PBE+D3(BJ) run on B4In2N3P3 [Amm2, #38] finished: formation energy per atom = 0.15 eV atom⁻¹
r2SCAN meta-GGA run on Co3PtSi8 [Pmmm, #47] (remark: doubtful: it includes the strain energy of another functional's geometry) finished: formation energy per atom = -0.41 eV atom⁻¹
DFT (PBEsol) run on MgSe3Ti [Cm, #8] finished: formation energy per atom = -1.05 eV atom⁻¹
DFT-LDA run on SnSi4C3Ge2 [P3m1] (remark: doubtful: it includes the strain energy of another functional's geometry) finished: formation energy per atom = 0.12 eV atom⁻¹
SevenNet-0 (machine-learned potential) run on CdMnS2 [P3m1, #156] (remark: not the ground state) finished: formation energy per atom = -0.59 eV atom⁻¹
DFT (PBEsol) run on Nb2O9Te2 [Fdd2, #43] finished: formation energy per atom = -1.95 eV atom⁻¹
optB86b-vdW run on Ga3AlO6 [R3] (remark: doubtful: it includes the strain energy of another functional's geometry) finished: formation energy per atom = -2.35 eV atom⁻¹
SevenNet-l3i5 (machine-learned potential) run on AlBN3Sc [P3m1, #156] finished: formation energy per atom = -0.95 eV atom⁻¹
rev-vdW-DF2 run on CuS [P6_3mc, #186] finished: formation energy per atom = -0.27 eV atom⁻¹ [expt.: CuS (hexagonal, P63/mmc): formation enthalpy -53 kJ/mol, or -0.275 eV/atom]
SevenNet-0 (machine-learned potential) run on GaInS3 [P6_3/mmc, #194] finished: formation energy per atom = -0.49 eV atom⁻¹
r²SCAN+rVV10 run on ordered Ge0.3Si0.7 [R3m, #160] (remark: doubtful: it includes the strain energy of another functional's geometry) finished: formation energy per atom = 0.02 eV atom⁻¹
PBE+D3 run on Cu2InAlO4 [P-3m1] finished: formation energy per atom = -1.54 eV atom⁻¹
PET-MAD-S 1.6 (machine-learned potential) run on Al6AsP5 [P3m1, #156] finished: formation energy per atom = -0.71 eV atom⁻¹
PBE+U run on Ba2O10Sr2V3 [Fmm2, #42] finished: formation energy per atom = -2.93 eV atom⁻¹
DFT (PBE) run on InGa2SbAs2 [P3m1] finished: formation energy per atom = -0.23 eV atom⁻¹
DFT-LDA run on rutile (O2Ti) (remark: doubtful: it includes the strain energy of another functional's geometry) finished: formation energy per atom = -3.41 eV atom⁻¹ [expt.: formation enthalpy -945 kJ/mol (rutile, 298 K)]
PBE+U run on F9Fe2Rb3 [P6_3/mmc, #194] finished: formation energy per atom = -2.89 eV atom⁻¹
DFT (PBEsol) run on NiPtRuSi6 [P3m1, #156] (remark: doubtful: it includes the strain energy of another functional's geometry) finished: formation energy per atom = -0.43 eV atom⁻¹
PW91 run on Sn2W [P6_422, #181] (remark: doubtful: it includes the strain energy of another functional's geometry) finished: formation energy per atom = 0.52 eV atom⁻¹
MACE-MPA-0 (machine-learned potential) run on CaCeZr2O7 [Imma] finished: formation energy per atom = -3.46 eV atom⁻¹
PET-OMAD-S (machine-learned potential) run on AsGePZn [P3m1, #156] finished: formation energy per atom = -0.13 eV atom⁻¹
PET-OMAD-S (machine-learned potential) run on N4PbSi2 [Cc, #9] finished: formation energy per atom = -0.27 eV atom⁻¹
RPBE run on MgGeN2 [P3m1] finished: formation energy per atom = -0.31 eV atom⁻¹
SevenNet-0 (machine-learned potential) run on AuInPd6 [P4/mmm, #123] finished: formation energy per atom = -0.24 eV atom⁻¹
DFT (PBE) run on Ba2F2Fe2OS2 [I4/mmm, #139] (remark: doubtful: it includes the strain energy of another functional's geometry) finished: formation energy per atom = -1.98 eV atom⁻¹
DFT (PBE) run on HfN6Zr5 [C2/m, #12] finished: formation energy per atom = -1.77 eV atom⁻¹
r2SCAN meta-GGA run on rock-salt CTi finished: formation energy per atom = -1.04 eV atom⁻¹ [expt.: formation enthalpy -43.9 kcal/mol (B1, 298 K)]
MACE-MPA-0+D3(BJ) (machine-learned potential) run on Ba2I2O [Cmmm, #65] finished: formation energy per atom = -2.30 eV atom⁻¹
DFT (PBE) run on ordered Ge0.25Si0.75O2 [C2, #5] finished: formation energy per atom = -2.41 eV atom⁻¹
PET-OMAD-S (machine-learned potential) run on ordered Si0.5Ge2.5P4 [Pm, #6] finished: formation energy per atom = 0.19 eV atom⁻¹
DFT (PBE) run on MoP4Ta2W [P3m1, #156] (remark: doubtful: it includes the strain energy of another functional's geometry) finished: formation energy per atom = -0.73 eV atom⁻¹
DFT (PBEsol) run on Ba2BiO6Ta [Pmm2, #25] (remark: doubtful: it includes the strain energy of another functional's geometry) finished: formation energy per atom = -2.45 eV atom⁻¹